First-principles data

Na2PtC2 (P-3m1), (11-20) surface, ending in Na2PtC2 over Na2PtC2, from the bulk band edges / r²SCAN / electron affinity: 3.56 eV